First-principles data

At the HSE06 level, Pt on C's site in 3C-SiC [F-43m] (neutral) (remark: from a small supercell, whose images affect the defect strongly) shows an on-site force constant of Pt along the softest direction of 20.2 eV/Å², an on-site IFC of Pt (intermediate axis) of 20.2 eV/Å² and a largest eigenvalue of the on-site force-constant matrix of Pt of 26.4 eV/Å².
At the HSE06 level, a substitutional Pt impurity at the Al site in AlN (aluminum nitride) (neutral, 3 unpaired electrons) shows an on-site IFC of Pt (isotropic) of 11.8 eV/Å².
According to HSE06, a Pt substitutional in diamond (carbon) (charge +1, 1 unpaired electron) (remark: rough, as its electronic state depends on the k-points; the force constants are rough) has an on-site force constant of Pt along the softest direction of 47.0 eV/Å², an on-site IFC of Pt (intermediate axis) of 47.0 eV/Å² and a largest eigenvalue of the on-site force-constant matrix of Pt of 51.4 eV/Å².